First-principles data

Ca13Rh2 in P-1, triclinic, (132) slab, top layer 3 Ca (out of Ca13Rh2), then Ca10Rh2 (out of Ca13Rh2) and Ca13Rh2 by r²SCAN -> mean in-plane tensile surface stress 0.3 N/m
Nb2RhPt in I4/mmm, tetragonal, (101) slab, top layer a half-occupied layer of Rh, then Nb by r²SCAN -> mean in-plane tensile surface stress 1.5 N/m
NiSb2O6 in P42/mnm, (001) surface, ending in half a plane of NiO2 over SbO2 by r2SCAN+U -> mean in-plane tensile surface stress -0.6 N/m
C40 WSi2, (0001) slab, top layer WSi2, then WSi2 by r²SCAN -> mean in-plane tensile surface stress 1.1 N/m